Simulation summary

r2SCAN+rVV10 on rescaled PBEsol geometries gives cleavage through a sheet of Sb on Co sites in the (0001) plane of Co [P63/mmc] (4.78 Sb per nm² or 1 per 4 primitive cells of the plane, neutral cell, cut between atomic planes 1.98 Å apart) (remark: the same calculation in PBEsol missed its lab check) a change in the relaxed work of separation per Sb atom (its segregation energy from the crystal to the new surface, negative if it embrittles) of -2.57 eV and a relative change in the relaxed work of separation (from the pure crystal's) of -38.4 %.